Simulation summary

We ran r²SCAN on monoclinic Cd2KCsSPo2 [Cm] ((001)-plane biaxial strain: +3.6%) and found that its volume is 38.9 Å³ per atom. We ran N12 on Zn2ZrTiO6 [R3] and found that its calculated band gap is 3.16 eV. When hexagonal TiHf5S6 [P-62m] is calculated with GGA-PBEsol, the formation energy is -1.65 eV per atom. When GePTe3 [R-3] is calculated with rVV10, the bulk modulus is 20 GPa. We ran GGA-PBEsol on trigonal W3Nb2C2N3 [P3m1] and found that its formation energy is -0.62 eV per atom. When orthorhombic CuLaSr [Cmcm] is calculated with MACE-MPA-0 (machine-learned potential) (remark: doubtful: it relaxed to a cell whose proportions differ from the given one's by over 8%), the shear modulus (Hill average) is 7.95 GPa, the Young's modulus (Hill average) is 21.28 GPa, the Poisson's ratio (Hill average) is 0.339, the longitudinal speed of sound in a polycrystal is 2.639 km/s, the transverse speed of sound in a polycrystal is 1.304 km/s and the elastic Debye temperature is 134.1 K. We ran GAM on orthorhombic PbAl2Co2Si [Imma] and found that its density of states within about 0.4 eV of the Fermi level is 0.454 states/eV per atom, its spin polarisation near the Fermi level is 2.00 % and its largest spin moment on one atom is 0.602 μB. We ran GGA-PBEsol on tetragonal AgCuSr2 [P4/mmm] and found that its resistivity times mean free path, ρλ (mean over directions) is 11.12 10⁻¹⁶ Ω m², its resistivity times mean free path, ρλ (in the basal plane) is 11.11 10⁻¹⁶ Ω m², its resistivity times mean free path, ρλ (along c) is 11.14 10⁻¹⁶ Ω m², its Poisson's ratio (Hill average) is 0.274, its longitudinal speed of sound in a polycrystal is 3.269 km/s and its transverse speed of sound in a polycrystal is 1.825 km/s. Experimentally, SrO (phase not stated) has a smallest direct gap of 5.79 eV (2 K, at X). We ran AM05 on cubic strontium oxide [Pm-3m] and found that its calculated smallest direct gap is 2.787 eV. When orthorhombic Si2Ge3C [Imm2] is calculated with GGA-PBEsol, the density is 4.456 g/cm³, the mean distance to the nearest neighbour is 2.135 Å, the lattice constant a is 3.668 Å, the lattice constant b is 11.11 Å, the lattice constant c is 5.234 Å and the mean distance from the Si site to its 4 nearest neighbours is 2.376 Å. We ran HISS on tetragonal PtIrTiMg [I-4m2] and found that its density of states within about 0.2 eV of the Fermi level is 0.205 states/eV per atom and its mean Fermi velocity is 8.655 10⁵ m/s. When tetragonal Ga5IrHf [P4/mmm] is calculated with r2SCAN+SOC, the formation energy is -0.43 eV per atom. We ran HSE06+BSE on tetragonal AlGa2N3 [I-4m2] (uniaxial strain ε = -1.6% along [110]) and found that its refractive index at 589 nm with excitons is 2.333. When Sr3AsBr3 [Pm-3m] is calculated with LDA, the lowest optical phonon at the zone centre (negative if imaginary) is 27.03 cm⁻¹ and the birefringence (extraordinary less ordinary index) is 0.000. When Zr2NTe [P63/mmc] is calculated with r²SCAN, the density of states within about 0.2 eV of the Fermi level is 0.369 states/eV per atom. When cubic ZnAlV6 [Pm-3] is calculated with MACE-MPA-0 (machine-learned potential) (remark: doubtful: the cell is unstable against strain in DFT), the elastic constant C11 is 76.92 GPa, the elastic constant C12 is 142.3 GPa and the elastic constant C44 is 23.48 GPa. When monoclinic SnMg3SrN4 [Cm] is calculated with WC, the mean electron effective mass is 0.17 electron masses. We ran r²SCAN on Sr2Au [Pnnm] (+1.2% biaxial strain in the (010) plane) (remark: without LO-TO splitting) and found that its highest zone-center phonon frequency is 128 cm⁻¹. We ran HSE on CsKPdGe2 [P-6m2] (-1% biaxial strain in the (10-10) plane) and found that its lattice constant c is 6.865 Å, its density is 3.277 g/cm³, its mean distance to the nearest neighbour is 2.759 Å, its shortest distance from Cs to its first shell of neighbours is 3.465 Å, its longest distance from Cs to its first shell of neighbours is 3.480 Å and its strain normal to the (10-10) plane is 0.674 %. We ran PET-OMAD-S (machine-learned potential) on orthorhombic MoTaAs2 [Imm2] ((100)-plane biaxial strain: -1%) and found that its volume is 16.3 Å³ per atom. When tetragonal FeLiI4 [I-4] is calculated with HISS (remark: not the ground state), the bulk modulus is 4 GPa. When orthorhombic Sc2BiLaO6 [Imm2] is calculated with SCAN (remark: doubtful), the hole mass (harmonic mean over directions) is 2.804 m_e. When tetragonal MgLi2GeTe4 [I-4] is calculated with r²SCAN, the volume is 31.5 Å³ per atom. When KAgC2 [P4/mmm] (-0.75% biaxial strain in the (110) plane) is calculated with HSE, the strain normal to the (110) plane is 0.208 %.